DFT results

Calculations on AgY$_{3}$S$_{3}$TeSe [#174] with revPBE yield a directionally averaged hole effective mass (harmonic mean) of 0.850 m₀.

With r²SCAN, we obtain for tetragonal BaTiO3 [P4mm] (-1% uniaxial strain along [100]) a strain-induced change in total energy of 0.912 meV/atom and a σ (uniaxial, tension positive) of -2.250 GPa.

With r²SCAN, we obtain for Li$_{3}$Cd [#225] a calculated VBM–CBM gap of 0.00 eV.

Calculations on scandium oxide (Sc$_{2}$O$_{3}$) [#33] with GGA-PBE yield a calculated VBM–CBM gap of 4.18 eV. As measured, Sc2O3 (cubic, Ia-3) has a band gap of 6.0 eV.

Calculations on Rh2O3(II)-type indium oxide (biaxially strained by +1% in the (001) plane) with GGA-PBE yield a calculated VBM–CBM gap of 0.68 eV. Experimentally, unstrained In2O3 (Ia-3) has a band gap of 2.6 eV.

With GGA-PBE, we obtain for CuAlSiSe$_{4}$ [#82] (biaxially strained by -3% in the (001) plane) a strain-induced change in total energy of 9.026 meV/atom and an average in-plane stress (tensile positive) of -2.217 GPa.

Calculations on PbSiGe$_{2}$ [#156] (+3.6% shear, axes [11-20] and [1-100]) with GGA-PBE yield a calculated VBM–CBM gap of 0.00 eV.

With rev-vdW-DF2, we obtain for zinc chloride (ZnCl$_{2}$) [#166] an electron band mass of 0.36 m₀.

With r²SCAN, we obtain for Ti$_{4}$CN$_{3}$ [#47] (external pressure of 6 GPa) a calculated VBM–CBM gap of 0.00 eV.

With DFT-LDA, we obtain for Li$_{2}$Mg$_{3}$F$_{8}$ [#166] (remark: doubtful: it includes the strain energy of another functional's geometry) a formation energy of -3.48 eV atom⁻¹.

Calculations on NbFe$_{3}$ [#225] with GGA-PBEsol yield a mean density of states in a window of roughly ±0.2 eV centred on E$_{F}$ of 0.510 states/eV per atom, an average band velocity magnitude at E$_{F}$ of 3.363 10⁵ m/s, a spin polarization near E$_{F}$ of 2.58 % and a maximum spin magnetic moment on a single atom of 2.511 μB.

Calculations on willemite-II silicon nitride [#220] (external pressure of 6 GPa) with GGA-PBEsol yield a calculated VBM–CBM gap of 3.98 eV. In experiments on Si3N4 (amorphous) at ambient pressure, the band gap is 4.8 eV (photoelectron spectroscopy).